Computed values

When CeMgI6 (P-31m) is calculated with r²SCAN + SOC, the valence-band spin splitting Δv is 0.00 meV, the k-linear spin-splitting coefficient of the valence band is 0.00 eV Å, the spin splitting of the conduction band is 0.00 meV and the linear spin-splitting coefficient of the conduction band is 0.00 eV Å.

We ran r²SCAN+rVV10 on Ba3GeO (I4/mcm) and found that its unsigned quadrupole coupling constant (QCC) of O is 0.412 MHz and its highest zero-field quadrupole resonance frequency of the O nuclei is 0.124 MHz.